A sheet of SnPtO4 (C2/m) (2 layers) was studied in optB86b-vdW, where its E<sub>vac</sub> − E<sub>VBM</sub> equals 7.4 eV.

Within PBEsol, Ir substituting for Co in Mn3Co (Pm-3m) (1 in 8) (remark: doubtful) is found to have a unit-cell parameter a of 3.458 Å, a mean dopant-site bond length (CN = 12) of 2.505 Å and a relative change in volume per atom of 1.556 %.

Within OFR2, NiCu4Al5 (P4/mmm) is found to have an electronic density of states near the Fermi level (within about 0.2 eV) of 0.223 states/eV per atom.

Within PBEsol, Si incorporated on the C sublattice in titanium tantalum carbide (Ti<sub>3</sub>TaC) (No. 12) (sublattice concentration 1/6) is found to have an electronic density of states near the Fermi level (within about 0.4 eV) of 1.049 states/eV per atom.

Within PBEsol, ordered Pt<sub>2</sub>Al<sub>2.5</sub>In<sub>0.5</sub> (No. 8) is found to have an enthalpy of formation of -0.9 eV atom⁻¹.

Within HSE06, a neutral O vacancy (site 5 of 5) in ZnMnSiO<sub>5</sub> (No. 2) (32 atoms per supercell) (remark: not the ground state) is found to have a computed gap between the highest occupied and lowest unoccupied levels of 2.219 eV, a total magnetic moment per cell of 14 Bohr magnetons and a largest local spin magnetic moment μ<sub>spin</sub> of 3.432 Bohr magnetons.

Within HSE06, neutral Ca on the Mg site in barium calcium magnesium telluride (BaCaMgTe<sub>3</sub>) (No. 63) (36-atom cell, chemical potentials of the pure elements) is found to have a defect formation energy of -0.6 eV.

The (10-10) surface of tantalum niobium phosphide (Ta<sub>2</sub>NbP<sub>3</sub>) (No. 155) (thickness t = 6.6 Å) was studied in PBEsol, where its work function equals 4.2 eV.